## freestanding (110)-oriented monoclinic Hf0.5Zr0.5O2 (P21/c) thin film with a thickness of 16 cation layers, alternating Hf and Zr planes, bare surfaces
r²SCAN+rVV10 results
remark: not checked against measurements
layer-averaged bond length for cation layer 13 (layer 1 at the face with the higher vacuum level): 2.132 Å
layer-averaged bond length for cation layer 14 (layer 1 at the face with the higher vacuum level): 2.126 Å
layer-averaged bond length for cation layer 15 (layer 1 at the face with the higher vacuum level): 2.130 Å
layer-averaged bond length for cation layer 16 (layer 1 at the face with the higher vacuum level): 2.072 Å